r²SCAN with spin–orbit coupling predicts that thallium mercury indium fluoride (TlHg₂InF₈) (P1̄, triclinic) has a valence-band spin-splitting energy of 0.00 meV, a spin-splitting parameter α of the valence band of 0.00 eV Å, a spin-orbit-induced spin splitting in the conduction band of 0.00 meV and a CB spin-splitting coefficient α of 0.00 eV Å.